Calculated properties

Calculations on ordered Ba0.5Sr0.5Mg2AuAg (space group Amm2) with PBEsol yield a mean atomic volume of 24 Å³/atom.